DFT results

We ran DFT (PBE) on the AlAs3GaIn (11-20) surface (#156) (6.2 Å film) (remark: doubtful: it includes the strain energy of another functional's geometry) and found that its surface formation energy is 0.59 J m⁻².